Compound & System & Functional & Result \\
\hline
the gas-phase abstraction Ir(MeCp)(chd) + OH → Ir(cyclo[C(CH2)CHCHCHCH])(chd) + H2O & chd: 1,3-cyclohexadiene & ωB97X-D3(BJ) & partial atomic charge (Hirshfeld) on Ir in product 1 0.16 e; interatomic distance R(O-H) of the newly created bond in the second product 0.96 Å; O–H Mayer bond order in the second product (new bond) 1.00; Hirshfeld charge at the O center of the second product -0.33 e \\
the gas-phase abstraction Ir(acac)(CO)2 + H → Ir(CH3C(O)CHC(CH2)O)(CO)2 + H2 & acac: acetylacetonate & ωB97X-D3(BJ) & partial atomic charge (Hirshfeld) on Ir in product 1 0.09 e; new H-H bond length (product 2) 0.76 Å; Mayer bond order of the new H-H bond in the second product 1.00 \\
gas-phase abstraction Ir(acac)(CO)2 + OH → Ir(CH3C(O)CHC(CH2)O)(CO)2 + H2O & acac: acetylacetonate & ωB97X-D3(BJ) & partial atomic charge (Hirshfeld) on Ir in product 1 0.09 e; interatomic distance R(O-H) of the newly created bond in the second product 0.96 Å; O–H Mayer bond order in the second product (new bond) 1.00; Hirshfeld charge at the O center of the second product -0.33 e \\
gas-phase abstraction Ir(MeCp)(cod) + H → Ir(cyclo[C(CH2)CHCHCHCH])(cod) + H2 & cod: 1,5-cyclooctadiene & ωB97X-D3(BJ) & partial atomic charge (Hirshfeld) on Ir in product 1 0.20 e; new H-H bond length (product 2) 0.76 Å; Mayer bond order of the new H-H bond in the second product 1.00 \\
the gas-phase abstraction IrCl3 + CH3 → IrCl2 + CH3Cl & - & ωB97X-D3(BJ) & partial atomic charge (Hirshfeld) on Ir in product 1 0.27 e; interatomic distance R(C-Cl) of the newly created bond in the second product 1.77 Å; C–Cl Mayer bond order in the second product (new bond) 0.97; Hirshfeld charge at the C center of the second product -0.08 e \\
gas-phase abstraction Ir(EtCp)(cod) + OH → Ir(cyclo[C(CH2CH2)CHCHCHCH])(cod) + H2O & cod: 1,5-cyclooctadiene & ωB97X-D3(BJ) & partial atomic charge (Hirshfeld) on Ir in product 1 0.19 e; interatomic distance R(O-H) of the newly created bond in the second product 0.96 Å; O–H Mayer bond order in the second product (new bond) 1.00; Hirshfeld charge at the O center of the second product -0.33 e \\
the gas-phase abstraction Ir(EtCp)(chd) + OH → Ir(cyclo[C(CHCH3)CHCHCHCH])(chd) + H2O & chd: 1,3-cyclohexadiene & ωB97X-D3(BJ) & partial atomic charge (Hirshfeld) on Ir in product 1 0.16 e; interatomic distance R(O-H) of the newly created bond in the second product 0.96 Å; O–H Mayer bond order in the second product (new bond) 1.00; Hirshfeld charge at the O center of the second product -0.33 e \\
gas-phase abstraction Ir(EtCp)(chd) + H → Ir(cyclo[CH2CHCHCHCHCH])(EtCp) + H2 & chd: 1,3-cyclohexadiene & ωB97X-D3(BJ) & partial atomic charge (Hirshfeld) on Ir in product 1 0.15 e; new H-H bond length (product 2) 0.76 Å; Mayer bond order of the new H-H bond in the second product 1.00 \\